Q: What does harmonic transition-state theory on rev-vdW-DF2 give for cyclo[CH(O)CHCHCHCH](ads) → CHCHCHCHCHO(ads) on Ni(111) (remark: this method missed its lab check on barriers)?
A: The log₁₀ of the forward rate constant kf (s⁻¹) at 200 °C is 8.2, the log₁₀ of the forward rate constant kf (s⁻¹) at 300 °C is 9.1, the log₁₀ of the forward rate constant kf (s⁻¹) at 400 °C is 9.8 and the 300 °C reverse rate constant, log10(k/s⁻¹) is 6.1.

Task: estimate the LAK on r2SCAN geometries result for an O atom (bonded to 2 In, 1 Ga and 1 Zn; 3.33 Å from the defect) at interstitial H (charge +1; as a hydroxyl; nearest metals In at 2.5 Å, Zn at 2.5 Å, Zn at 2.5 Å, Ga at 2.7 Å and Ga at 3.0 Å) in a-In–Ga–Zn–O with cation ratio In:Ga:Zn = 3:1:2 (remark: such values missed their lab check; a learned potential made the glass).
Answer: C_Q(¹⁷O) 2.17 MHz